| Crystal | Space group | System | measured | Theory | Electron work function [eV] |
|---|---|---|---|---|---|
| bcc indium | - | (110) surface, 16.2 Å slab | In (phase not stated): work function = 4.12 eV (polycrystal or average over low-index faces) | PBE | 3.91 |
| TiSnS4 | P2/m | sheet, 3 layers | - | PBE+D3(BJ) | 6.32 |
| ζ-Fe2N-type tungsten semicarbide | - | (001) surface, 10.4 Å slab | W2C (phase not stated): work function = 3.8 eV | PBE | 3.90 |
| VTiO₄ | Cmmm | (010) surface, 13.0 Å slab | - | PBEsol | 5.31 |
| NiCoGeSi | Pmc2₁ | (010) surface, 5.8 Å slab | - | RPBE | 4.14 |
| LiHg3 | P63/mmc | (0001) surface, 4.7 Å film | - | rev-vdW-DF2 | 4.11 |
| tantalum diselenide | - | two-dimensional structure | - | optB88-vdW | 5.63 |
| B20 SnRh | - | (001) surface, 7.6 Å slab | - | optB88-vdW | 4.64 |
| half-Heusler yttrium platinum antimonide | - | (110) surface, 11.5 Å slab | - | LAK | 3.62 |
| Ru₂NbTi | P4/mmm | (110) surface, 6.5 Å slab | - | PBE | 4.62 |
| orthorhombic PtSi | Pnma | (010) surface, 5.5 Å film | PtSi (Pnma): work function = 4.97 eV | PBE | 4.80 |
| orthorhombic copper germanium selenide | Imm2 | (010) surface, 5.9 Å slab | - | PBE | 4.88 |
| Ga₂Zr₃ | P4/mbm | (100) surface, 7.3 Å slab | - | r2SCAN | 3.78 |
| IrWO₄ | Cmmm | (100) surface, 9.9 Å slab | - | PBE | 5.48 |
| Sn₈CuAu | C222 | (010) surface, 17.4 Å slab | - | r2SCAN | 4.09 |
| NiCoFe₂ | P4/mmm | (110) surface, 4.1 Å slab | - | PBE | 4.74 |